First-principles data

According to r2SCAN + T-matrix and Boltzmann transport, Ti on C's site in C (Fd-3m) (neutral) (remark: this method missed its lab check; rough, as it's largely extrapolated to long waves) has a lattice thermal conductivity at 300 K (1e21 defects/cm³) of 186 W/(m K).